Calculated properties

1. Sr4Y3Sc5O16 (Pm): PBEsol theoretical VBM–CBM gap 3.46 eV